First-principles data

Calculations on the N–Zn pair (neutral atoms, isolated) (lowest electronic state found, spin-unrestricted) with scalar-relativistic r2SCAN yield a spin-squared expectation value ⟨S²⟩ at 1.5 Å of 0.83, a spin-squared expectation value ⟨S²⟩ at 1.6 Å of 0.88, a spin-squared expectation value ⟨S²⟩ at 1.8 Å of 3.77 and a spin-squared expectation value ⟨S²⟩ at 2 Å of 3.77.

With scalar-relativistic r2SCAN, we obtain for an isolated pair of neutral Ar and Y atoms (lowest electronic state found, spin-unrestricted) a spin-squared expectation value ⟨S²⟩ at 1.2 Å of 3.76, a spin-squared expectation value ⟨S²⟩ at 1.3 Å of 0.76, a spin-squared expectation value ⟨S²⟩ at 1.4 Å of 0.76, a spin-squared expectation value ⟨S²⟩ at 1.5 Å of 0.76, a spin-squared expectation value ⟨S²⟩ at 1.6 Å of 0.76 and a spin-squared expectation value ⟨S²⟩ at 1.8 Å of 0.78.

With scalar-relativistic r2SCAN, we obtain for the Co–Zn pair (neutral atoms, isolated) (lowest electronic state found, spin-unrestricted) a spin-squared expectation value ⟨S²⟩ at 1.2 Å of 0.77, a spin-squared expectation value ⟨S²⟩ at 1.3 Å of 0.77, a spin-squared expectation value ⟨S²⟩ at 1.4 Å of 3.79, a spin-squared expectation value ⟨S²⟩ at 1.5 Å of 3.79, a spin-squared expectation value ⟨S²⟩ at 1.6 Å of 3.79 and a spin-squared expectation value ⟨S²⟩ at 1.8 Å of 3.80.

Calculations on the Ca–Sr pair (neutral atoms, isolated) (lowest electronic state found, spin-unrestricted) with scalar-relativistic r2SCAN yield a spin-squared expectation value ⟨S²⟩ at 3.25 Å of 1.17, a spin-squared expectation value ⟨S²⟩ at 3.5 Å of 1.18, a spin-squared expectation value ⟨S²⟩ at 3.75 Å of 0.07 and a spin-squared expectation value ⟨S²⟩ at 4 Å of 0.00.

Calculations on an isolated pair of neutral Zr and Nb atoms (lowest electronic state found, spin-unrestricted) with scalar-relativistic r2SCAN yield a spin-squared expectation value ⟨S²⟩ at 0.3 Å of 0.75, a spin-squared expectation value ⟨S²⟩ at 0.35 Å of 1.76, a spin-squared expectation value ⟨S²⟩ at 0.4 Å of 0.75, a spin-squared expectation value ⟨S²⟩ at 0.45 Å of 0.75, a spin-squared expectation value ⟨S²⟩ at 0.5 Å of 0.75 and a spin-squared expectation value ⟨S²⟩ at 0.6 Å of 0.75.

Calculations on the Cl–Tc pair (neutral atoms, isolated) (lowest electronic state found, spin-unrestricted) with scalar-relativistic r2SCAN yield a spin-squared expectation value ⟨S²⟩ at 0.25 Å of 6.08, a spin-squared expectation value ⟨S²⟩ at 0.3 Å of 6.01, a spin-squared expectation value ⟨S²⟩ at 0.35 Å of 2.04, a spin-squared expectation value ⟨S²⟩ at 0.4 Å of 2.03, a spin-squared expectation value ⟨S²⟩ at 0.45 Å of 2.01 and a spin-squared expectation value ⟨S²⟩ at 0.5 Å of 2.02.

Calculations on the Na–Re pair (neutral atoms, isolated) (lowest electronic state found, spin-unrestricted) with scalar-relativistic r2SCAN yield a spin-squared expectation value ⟨S²⟩ at 2 Å of 6.13, a spin-squared expectation value ⟨S²⟩ at 2.2 Å of 6.14, a spin-squared expectation value ⟨S²⟩ at 2.4 Å of 6.17 and a spin-squared expectation value ⟨S²⟩ at 2.6 Å of 6.22.

Calculations on the Ni–Tl pair (neutral atoms, isolated) (lowest electronic state found, spin-unrestricted) with scalar-relativistic r2SCAN yield a spin-squared expectation value ⟨S²⟩ at 0.35 Å of 3.76, a spin-squared expectation value ⟨S²⟩ at 0.4 Å of 3.75, a spin-squared expectation value ⟨S²⟩ at 0.45 Å of 0.76, a spin-squared expectation value ⟨S²⟩ at 0.5 Å of 0.76, a spin-squared expectation value ⟨S²⟩ at 0.6 Å of 0.76 and a spin-squared expectation value ⟨S²⟩ at 0.7 Å of 0.76.

Calculations on the Ga–Sn pair (neutral atoms, isolated) (lowest electronic state found, spin-unrestricted) with scalar-relativistic r2SCAN yield a spin-squared expectation value ⟨S²⟩ at 0.7 Å of 0.75, a spin-squared expectation value ⟨S²⟩ at 0.8 Å of 0.75, a spin-squared expectation value ⟨S²⟩ at 0.9 Å of 0.76, a spin-squared expectation value ⟨S²⟩ at 1 Å of 0.76, a spin-squared expectation value ⟨S²⟩ at 1.1 Å of 0.76 and a spin-squared expectation value ⟨S²⟩ at 1.2 Å of 0.76.

With scalar-relativistic r2SCAN, we obtain for the Li–Lu pair (neutral atoms, isolated) (lowest electronic state found, spin-unrestricted) a spin-squared expectation value ⟨S²⟩ at 0.125 Å of 12, a spin-squared expectation value ⟨S²⟩ at 0.15 Å of 6.01, a spin-squared expectation value ⟨S²⟩ at 0.2 Å of 6.01, a spin-squared expectation value ⟨S²⟩ at 0.25 Å of 6.01, a spin-squared expectation value ⟨S²⟩ at 0.3 Å of 6.01 and a spin-squared expectation value ⟨S²⟩ at 0.35 Å of 6.01.

With scalar-relativistic r2SCAN, we obtain for the Rb–Os pair (neutral atoms, isolated) (lowest electronic state found, spin-unrestricted) a spin-squared expectation value ⟨S²⟩ at 0.35 Å of 3.80, a spin-squared expectation value ⟨S²⟩ at 0.4 Å of 0.76, a spin-squared expectation value ⟨S²⟩ at 0.45 Å of 0.75, a spin-squared expectation value ⟨S²⟩ at 0.5 Å of 0.76, a spin-squared expectation value ⟨S²⟩ at 0.6 Å of 0.76 and a spin-squared expectation value ⟨S²⟩ at 0.7 Å of 0.75.

With scalar-relativistic r2SCAN, we obtain for the Co–Tc pair (neutral atoms, isolated) (lowest electronic state found, spin-unrestricted) a spin-squared expectation value ⟨S²⟩ at 2 Å of 12.08.

With scalar-relativistic r2SCAN, we obtain for an isolated pair of neutral Sc and Se atoms (lowest electronic state found, spin-unrestricted) a spin-squared expectation value ⟨S²⟩ at 1.2 Å of 3.76, a spin-squared expectation value ⟨S²⟩ at 1.3 Å of 3.76, a spin-squared expectation value ⟨S²⟩ at 1.4 Å of 3.76, a spin-squared expectation value ⟨S²⟩ at 1.5 Å of 0.76, a spin-squared expectation value ⟨S²⟩ at 1.6 Å of 0.75 and a spin-squared expectation value ⟨S²⟩ at 1.8 Å of 0.75.

Calculations on an isolated pair of neutral Ag and Cs atoms (lowest electronic state found, spin-unrestricted) with scalar-relativistic r2SCAN yield a spin-squared expectation value ⟨S²⟩ at 0.8 Å of 2.06, a spin-squared expectation value ⟨S²⟩ at 0.9 Å of 0.00, a spin-squared expectation value ⟨S²⟩ at 1 Å of 0.00, a spin-squared expectation value ⟨S²⟩ at 1.1 Å of 0.00, a spin-squared expectation value ⟨S²⟩ at 1.2 Å of 0.00 and a spin-squared expectation value ⟨S²⟩ at 1.3 Å of 0.00.

With scalar-relativistic r2SCAN, we obtain for the B–S pair (neutral atoms, isolated) (lowest electronic state found, spin-unrestricted) a spin-squared expectation value ⟨S²⟩ at 0.07 Å of 3.75, a spin-squared expectation value ⟨S²⟩ at 0.1 Å of 3.75, a spin-squared expectation value ⟨S²⟩ at 0.125 Å of 0.75, a spin-squared expectation value ⟨S²⟩ at 0.15 Å of 0.75, a spin-squared expectation value ⟨S²⟩ at 0.2 Å of 0.75 and a spin-squared expectation value ⟨S²⟩ at 0.25 Å of 0.75.

Calculations on the F–In pair (neutral atoms, isolated) (lowest electronic state found, spin-unrestricted) with scalar-relativistic r2SCAN yield a spin-squared expectation value ⟨S²⟩ at 0.5 Å of 2.02, a spin-squared expectation value ⟨S²⟩ at 0.6 Å of 2.01, a spin-squared expectation value ⟨S²⟩ at 0.7 Å of 2.02, a spin-squared expectation value ⟨S²⟩ at 0.8 Å of 2.02, a spin-squared expectation value ⟨S²⟩ at 0.9 Å of 2.01 and a spin-squared expectation value ⟨S²⟩ at 1 Å of 2.00.

Calculations on an isolated pair of neutral S and Pb atoms (lowest electronic state found, spin-unrestricted) with scalar-relativistic r2SCAN yield a spin-squared expectation value ⟨S²⟩ at 0.3 Å of 2.00, a spin-squared expectation value ⟨S²⟩ at 0.35 Å of 2.00, a spin-squared expectation value ⟨S²⟩ at 0.4 Å of 2.00, a spin-squared expectation value ⟨S²⟩ at 0.45 Å of 6.01, a spin-squared expectation value ⟨S²⟩ at 0.5 Å of 2.04 and a spin-squared expectation value ⟨S²⟩ at 0.6 Å of 2.00.

With scalar-relativistic r2SCAN, we obtain for the Ga–Ta pair (neutral atoms, isolated) (lowest electronic state found, spin-unrestricted) a spin-squared expectation value ⟨S²⟩ at 1.4 Å of 2.02, a spin-squared expectation value ⟨S²⟩ at 1.5 Å of 2.02, a spin-squared expectation value ⟨S²⟩ at 1.6 Å of 2.03, a spin-squared expectation value ⟨S²⟩ at 1.8 Å of 2.05, a spin-squared expectation value ⟨S²⟩ at 2 Å of 6.07 and a spin-squared expectation value ⟨S²⟩ at 2.2 Å of 12.01.

Calculations on the Sr–Pd pair (neutral atoms, isolated) (lowest electronic state found, spin-unrestricted) with scalar-relativistic r2SCAN yield a spin-squared expectation value ⟨S²⟩ at 0.3 Å of 2.01, a spin-squared expectation value ⟨S²⟩ at 0.35 Å of 0.52, a spin-squared expectation value ⟨S²⟩ at 0.4 Å of 2.00, a spin-squared expectation value ⟨S²⟩ at 0.45 Å of 6.00, a spin-squared expectation value ⟨S²⟩ at 0.5 Å of 0.00 and a spin-squared expectation value ⟨S²⟩ at 0.6 Å of 2.01.

Calculations on the S–Tl pair (neutral atoms, isolated) (lowest electronic state found, spin-unrestricted) with scalar-relativistic r2SCAN yield a spin-squared expectation value ⟨S²⟩ at 2.2 Å of 0.76.

Calculations on the Ga–Xe pair (neutral atoms, isolated) (lowest electronic state found, spin-unrestricted) with scalar-relativistic r2SCAN yield a spin-squared expectation value ⟨S²⟩ at 2.2 Å of 0.76, a spin-squared expectation value ⟨S²⟩ at 2.4 Å of 0.76, a spin-squared expectation value ⟨S²⟩ at 2.6 Å of 0.76, a spin-squared expectation value ⟨S²⟩ at 2.8 Å of 0.76, a spin-squared expectation value ⟨S²⟩ at 3 Å of 0.76 and a spin-squared expectation value ⟨S²⟩ at 3.25 Å of 0.76.

With scalar-relativistic r2SCAN, we obtain for the Ca–Kr pair (neutral atoms, isolated) (lowest electronic state found, spin-unrestricted) a spin-squared expectation value ⟨S²⟩ at 3.25 Å of 0.00, a spin-squared expectation value ⟨S²⟩ at 3.5 Å of 0.00, a spin-squared expectation value ⟨S²⟩ at 3.75 Å of 0.00 and a spin-squared expectation value ⟨S²⟩ at 4 Å of 0.00.

With scalar-relativistic r2SCAN, we obtain for an isolated pair of neutral Ca and Ba atoms (lowest electronic state found, spin-unrestricted) a spin-squared expectation value ⟨S²⟩ at 0.25 Å of 2.02, a spin-squared expectation value ⟨S²⟩ at 0.3 Å of 1.32, a spin-squared expectation value ⟨S²⟩ at 0.35 Å of 3.01, a spin-squared expectation value ⟨S²⟩ at 0.4 Å of 2.01, a spin-squared expectation value ⟨S²⟩ at 0.45 Å of 1.01 and a spin-squared expectation value ⟨S²⟩ at 0.5 Å of 0.70.

Calculations on the Mn–Bi pair (neutral atoms, isolated) (lowest electronic state found, spin-unrestricted) with scalar-relativistic r2SCAN yield a spin-squared expectation value ⟨S²⟩ at 1.4 Å of 12.01, a spin-squared expectation value ⟨S²⟩ at 1.5 Å of 12.01, a spin-squared expectation value ⟨S²⟩ at 1.6 Å of 12.02, a spin-squared expectation value ⟨S²⟩ at 1.8 Å of 6.41, a spin-squared expectation value ⟨S²⟩ at 2 Å of 6.63 and a spin-squared expectation value ⟨S²⟩ at 2.2 Å of 6.84.